{"compound": "B2 ZnAu (111)", "method": "DFT-r2SCAN", "WF [eV]": 4.38}
{"compound": "MoNbB (151)", "space_group": "Cmcm, No. 63", "method": "DFT-r2SCAN", "WF [eV]": 3.85}
{"compound": "C14 Laves phase Tc2Zr (10-10)", "method": "DFT-r2SCAN", "WF [eV]": 3.76}
{"compound": "Heusler InAu2Y (110)", "space_group": "Fm-3m, No. 225", "method": "DFT-r2SCAN", "WF [eV]": 3.93}
{"compound": "La3Sb", "space_group": "Pm-3m", "system": "(110) surface", "method": "DFT-r2SCAN", "WF [eV]": 2.66}
{"compound": "Ni2YGe2 (103)", "space_group": "I4/mmm, No. 139", "system": "nonmagnetic calculation", "method": "DFT-r2SCAN", "WF [eV]": 4.21}
{"compound": "delta-Al3Pd2 (11-20)", "method": "DFT-r2SCAN", "WF [eV]": 4.77}
{"compound": "NiReTi2 (111)", "space_group": "Fm-3m, No. 225", "method": "DFT-r2SCAN", "WF [eV]": 3.78}
{"compound": "Ga2Cu2Y (103)", "space_group": "I4/mmm, No. 139", "method": "DFT-r2SCAN", "WF [eV]": 4.20}
{"compound": "OsSc (111)", "space_group": "Pm-3m, No. 221", "method": "DFT-r2SCAN", "WF [eV]": 3.89}
{"compound": "beta-MoB", "space_group": "Cmcm", "system": "(111) surface", "method": "DFT-r2SCAN", "WF [eV]": 4.74}
{"compound": "YRu", "space_group": "Pm-3m", "system": "(211) surface", "method": "DFT-r2SCAN", "WF [eV]": 3.33}
{"compound": "Pd2YGe2 (103)", "space_group": "I4/mmm, No. 139", "method": "DFT-r2SCAN", "WF [eV]": 4.18}
{"compound": "PdB (10-10)", "space_group": "P63/mmc, No. 194", "method": "DFT-r2SCAN", "WF [eV]": 4.46}
{"compound": "CsCl-type InLa (111)", "space_group": "Pm-3m, No. 221", "method": "DFT-r2SCAN", "WF [eV]": 3.43}
{"compound": "Os2NbZr (110)", "space_group": "Fm-3m, No. 225", "method": "DFT-r2SCAN", "WF [eV]": 4.33}